Within r²SCAN+U, GeNiO₄Zn [Cmcm, No. 63] is found to have a net magnetic moment μ of 0.00 μB per atom.